First-principles data

Si2CN4 (Aea2, No. 41), erbium dopant on a silicon site (ErSi), Δμ_i = 0 for all elements, relative to the elemental phases; rev-vdW-DF2 with HSE06 band edges (remark: not converged with the cell's size; the guest's 4f shell is frozen; not checked against measurements); formation energy with Fermi level in mid gap 0.09 eV; most stable charge with Fermi level in mid gap -1 e
Zn4SeS3 (P-43m), interstitial K, an ordered alloy, with the pure elements as reservoirs; rev-vdW-DF2 with HSE06 band edges (remark: a lower state may be missing; not checked against measurements); formation energy with Fermi level in mid gap 1.77 eV; most stable charge with Fermi level in mid gap 1 e
InAl3P4 (P-43m), Er on Al's site, an ordered alloy, with the pure elements as reservoirs; rev-vdW-DF2 with HSE06 band edges (remark: the guest's 4f shell is frozen; not checked against measurements); formation energy with Fermi level in mid gap 0.04 eV; most stable charge with Fermi level in mid gap 0.00 e
Ge4SeS3 (P-1, No. 2), lead dopant on a germanium site (PbGe), ordered alloy, Wyckoff site 2i with 3 S neighbors at an average distance of 2.44 Å, chemical potentials of the pure elements; r²SCAN+rVV10 with HSE06 band edges (remark: not checked against measurements); formation energy with Fermi level in mid gap -0.72 eV; most stable charge with Fermi level in mid gap 0.00 e